DFT results

1. C24H34CoN2O10 in P-1: r2SCAN+rVV10 mean atomic spin moment of cobalt including its induced spin density 3 μ_B
2. RbCdTiCl6 in Cc: r2SCAN+U+rVV10 mean atomic spin moment of titanium including its induced spin density 1 μ_B